When (tert-butylimido)tris(dimethylamido)tantalum adsorbed on a full inhibitor layer of (dimethylamino)trimethylsilane (bound by SiMe3(NMe2) → SiC5H14N* + ½ H2; 1.9 per nm²) on pristine Ru(0001) (1.57 nm² surface unit cell, gas-phase pressure of 10 Pa) is calculated with transition-state theory on optB88-vdW//r2SCAN+rVV10 (remark: not checked against measurements; with estimated vibrations), the log10 of the equilibrium fractional coverage by the intact molecule, ignoring reactions (250 °C) is -7.5. When bis(cyclopentadienyl)ruthenium adsorbed on hydroxylated monoclinic HfO2(-111), with 2.3 terminal OH and 2.3 bridging OH per nm² (1.31 nm² cell, gas at 10 Pa) is calculated with transition-state theory on rev-vdW-DF2//r2SCAN+rVV10 (remark: not checked against measurements; the reference surface relaxed to a lower form), the log10 of the equilibrium fractional coverage by the intact molecule, ignoring reactions (250 °C) is -7.0. We ran HSE06-D3(BJ)//r2SCAN+rVV10 on the reaction MoH2(C5H5)* + H2 → MoH3* + CpH on methylated amorphous SiO2 (a model of SiOCH), with 2.8 Si-CH3 and 1.4 OH per nm², carrying the product of O-H* + MoCp2H2 → O-MoH2(C5H5)* + CpH (1.45 nm² cell) (remark: not checked against measurements; one patch of a glass that a learned potential made; the slab may have a lower form) and found that its reaction energy (from the separated reactants to the separated products) is 2.86 eV. When Mo(CO)6 adsorbed on a full inhibitor layer of acetylacetone (enol) (bound by Hacac → C5H7O2* + ½ H2; 3.4 per nm²), less one molecule per cell, on clean TiN (100) facet (A = 1.78 nm² per cell) is calculated with optB88-vdW//r2SCAN+rVV10 (remark: not checked against measurements), the molecular adsorption energy (negative if bound) is -0.53 eV. We ran transition-state theory on optB88-vdW//r2SCAN+rVV10 on bis(diethylamino)silane adsorbed on a full inhibitor layer of butanethiol (bound by BuSH → C4H9S* + ½ H2; 6.1 per nm²) on pristine Cu(111) (A = 1.48 nm² per cell) (remark: not checked against measurements; with estimated vibrations) and found that its log10 of the rate constant of molecular desorption in s⁻¹ (150 °C) is 11.8. We ran r2SCAN+rVV10 on the reaction MoCl5 → MoCl4* + Cl* at a full inhibitor layer of pinacolborane (bound by HBpin → BC6H12O2* + ½ H2; 2.7 per nm²), less one molecule per cell, on bare W(110) (1.48 nm² cell) (remark: not checked against measurements; from a constrained structure, not a true saddle) and found that its transition-state energy (relative to the separated reactants) is -6.11 eV, its activation barrier (from the adsorbed state) is 0.55 eV and its shift of the transition-state energy by the inhibitor (inhibited less uninhibited surface, each at its best site) is 0.65 eV.